First-principles data

## Mg2Co [Fddd]
DFT (r2SCAN) results
G-modulus: 34.9 GPa
elastic modulus: 89.4 GPa
Poisson's ratio (μ): 0.28
density: 3.49 g cm⁻³
bulk modulus B: 67.5 GPa
A^U: 0.54

## Ag3 Ca6 Sn5 [#8]
DFT (r2SCAN) results
remark: metallic, and in good metals electrons carry most of the heat
Pugh's ductility index (B/G): 1.90
longitudinal elastic wave velocity (v_l): 3.98 km/s
transverse wave speed c_T: 2.21 km/s
average acoustic velocity: 2.47 km/s
Debye temperature: 243 K
glass limit of κ_lat: 0.51 W m-1 K-1

## Cl6 K2 Mg1 Mn1 [#166]
hybrid DFT (HSE06) results
theoretical direct gap E_g^dir: 5.29 eV

## Ag2 Sb1 Sn1 [#12]
DFT (r2SCAN) results
product of resistivity and electron mean free path along the least favourable axis: 22.8 ×10⁻¹⁶ Ω m²

## Mg1 Rh7 [#225]
DFT (r2SCAN) results
interband ε_2 at 0.5 eV: 209
interband ε_2 at 0.75 eV: 91
interband ε_2 at 1 eV: 63
interband ε_2 at 1.25 eV: 53
interband ε_2 at 1.5 eV: 39
interband ε_2 at 2 eV: 20

## B1 Ge1 Nd1 O5 [#14]
hybrid DFT (HSE06) results
remark: 4f levels left out
theoretical direct gap E_g^dir: 6.26 eV

## Au3 Ca2 Cu1 Ga4 [#115]
DFT (r2SCAN) results
formation energy: -0.54 eV/atom

## C₁₂H₈F₃N₃O [#2]
r²SCAN+rVV10 results
occupation n_2p per N atom: 3.5
VBM-referenced center of mass of the occupied N 2p partial DOS: -4.60 eV
occupation n_2p per F atom: 5.1
VBM-referenced center of mass of the occupied F 2p partial DOS: -6.31 eV

## P1 Pt1 Ru1 [#62]
DFT (r2SCAN) results
G-modulus: 80.6 GPa
elastic modulus: 217 GPa
Poisson's ratio (μ): 0.35
density: 12.4 g cm⁻³
bulk modulus B: 235 GPa
A^U: 2.2

## KCeVCl6 [P-31c]
r²SCAN+U+rVV10 results
formation energy: -2.18 eV/atom

## Ba3FeO4 [R-3c]
r²SCAN+U results
elastic stiffness constant C11: 142 GPa
elastic stiffness constant C12: 63.1 GPa
elastic stiffness constant C13: 48.0 GPa
elastic stiffness constant C33: 100 GPa
elastic stiffness constant C44: 32.1 GPa
elastic stiffness constant C14: 8.7 GPa

## Ag2 Au1 F8 Hg1 [#2]
DFT (r2SCAN) results
magnetic moment: 0.08 μB per atom

## Mg2 Pd1 Rh1 [#123]
DFT (r2SCAN) results
volume per atom: 15.1 Å3/atom

## I2 Sn1 Tb2 [#166]
r²SCAN+rVV10 results
formation energy: -1.32 eV/atom

## LiTb5Sn3 [P63/mcm]
DFT (r2SCAN) results
unscreened Drude plasma frequency ħω_p: 2.57 eV
lowest of the three principal unscreened plasma energies: 1.75 eV
energy of the lowest-lying plasmon: 13.75 eV
fraction of incident sunlight absorbed by an opaque specimen: 52 %
fraction of daylight transmitted by a 10-nm-thick film: 30 %
energy width ΔE of the hyperbolic window: 0.00 eV

## Co3 Nb1 Ti4 [#47]
DFT (r2SCAN) results
mean Ti Bader volume: 10.5 Å³
mean Nb Bader volume: 19.7 Å³
mean Co Bader volume: 17.4 Å³